Calculated properties

Q: What does r²SCAN give for the C-vacancy pair (C_O–V_O) in monoclinic HfO2 (on the O site with 4 Hf neighbours at a mean 2.20 Å and the O site with 3 Hf neighbours at a mean 2.08 Å, net spin 0 μB at charge +2 and 1 μB at charge +1, in a metastable form at charge +1) (remark: it has rearranged away from the named sites; one charge is never the lowest (negative U))?
A: The mass-weighted displacement ΔQ between charge states +2 and +1 is 5.06 amu^½ Å and the maximum displacement of any atom between the q = +2 and q = +1 geometries is 0.67 Å.

Q: What does r²SCAN give for the B-S pair (B_Si–S_Si) in Si (net spin 0 μB at charge +1 and 1 μB at charge 0)?
A: The mass-weighted displacement ΔQ between charge states +1 and 0 is 0.53 amu^½ Å and the maximum displacement of any atom between the q = +1 and q = 0 geometries is 0.03 Å.